Calculated properties

We ran r2SCAN on the (01-12) facet of Mn12Ge5 [R32, #155] and found that its surface formation energy is 1.3 J m-2.
We ran r2SCAN on the (111) facet of GaTaO4 [Pnc2, #30] and found that its surface formation energy is 1.4 J m-2.
We ran r2SCAN on the (041) facet of ZrSnTe4 [Cmc21, #36] and found that its surface formation energy is 0.1 J m-2.
We ran r2SCAN+rVV10 on the (110) facet of Ge2TeS [P21/m, #11] and found that its surface formation energy is 0.4 J m-2.
When the (210) facet of Nb4ZnSi [P4/mcc, #124] is calculated with r2SCAN, the surface formation energy is 2.6 J m-2.
When the (10-12) facet of Zr2CAs [P63/mmc, #194] is calculated with r2SCAN, the surface formation energy is 1.8 J m-2.
We ran r2SCAN on the (011) facet of Sc5In2O2 [Imma, #74] and found that its surface formation energy is 1.0 J m-2.
We ran r2SCAN on the (211) facet of CuInSnSe4 [Imma, #74] (remark: may be polar) and found that its surface formation energy is 0.4 J m-2.
When the (100) facet of Zn2SnGeP4 [I-4, #82] is calculated with r2SCAN, the surface formation energy is 0.9 J m-2.
When the (141) surface of W2Mo3Si3 [Ibam] is calculated with r2SCAN, the surface formation energy is 2.6 J m-2.
When the (001) facet of NbMo3 [Immm, #71] is calculated with r2SCAN, the surface formation energy is 2.9 J m-2.
When the (001) surface of Ti4AgIn [Cmmm] is calculated with r2SCAN, the surface formation energy is 1.9 J m-2.
We ran r2SCAN on the (310) facet of Fe7Ir [Im-3m, #229] and found that its surface formation energy is 2.6 J m-2.
When the (10-11) surface of NbCrGe [P-62m] (no spin) is calculated with PBEsol, the surface formation energy is 2.6 J m-2.
We ran r2SCAN on the (103) facet of Sc3TaCo4 [P4/mmm, #123] and found that its surface formation energy is 2.2 J m-2.
When the (100) facet of HfMnCo4 [F-43m, #216] is calculated with r2SCAN, the surface formation energy is 2.5 J m-2.
When the (2-1-16) surface of MgSn(BO3)2 [R-3] is calculated with r2SCAN, the surface formation energy is 1.3 J m-2.
When the (401) facet of SrZnSb2 [Pnma, #62] is calculated with r2SCAN+rVV10, the surface formation energy is 0.6 J m-2.
We ran r2SCAN on the (111) surface of ZnSc2O4 [Fd-3m] and found that its surface formation energy is 1.6 J m-2.
We ran r2SCAN+rVV10 on the (331) facet of zinc-blende GaSb [F-43m, #216] (remark: may be polar) and found that its surface formation energy is 0.8 J m-2.
When the (11-23) facet of ThSc2Co9 [R-3m, #166] is calculated with r2SCAN, the surface formation energy is 2.1 J m-2.
We ran r2SCAN on the (120) surface of Zn3WN4 [Pmn21] and found that its surface formation energy is 1.1 J m-2.
When the (10-13) facet of TaZn2 [P63/mmc, #194] is calculated with r2SCAN, the surface formation energy is 2.2 J m-2.
When the (10-2) surface of Sr5Ta2O10 [P21] is calculated with r2SCAN, the surface formation energy is 0.9 J m-2.
We ran r2SCAN on the (100) facet of LaPd2Al2 [P4/nmm, #129] and found that its surface formation energy is 1.3 J m-2.
We ran r2SCAN+rVV10 on the (0001) facet of LiSbTe2 [R-3m, #166] (remark: may be polar) and found that its surface formation energy is 0.6 J m-2.
When the (10-11) surface of C14 MoBe2 [P63/mmc] is calculated with r2SCAN+rVV10, the surface formation energy is 3.6 J m-2.
We ran r2SCAN on the (100) surface of TaNiB2 [Pnma] (no spin) and found that its surface formation energy is 3.2 J m-2.
We ran r2SCAN on the (2-1-13) facet of Chevrel-phase Mo3Se4 and found that its surface formation energy is 0.4 J m-2.
We ran r2SCAN on the (01-12) surface of alpha-Ta2C [P-3m1] and found that its surface formation energy is 3.1 J m-2.
When the (111) surface of Li2Pd3B [P4332] is calculated with r2SCAN, the surface formation energy is 1.3 J m-2.
When the (110) surface of MgHfIr2 [Fm-3m] is calculated with r2SCAN, the surface formation energy is 2.3 J m-2.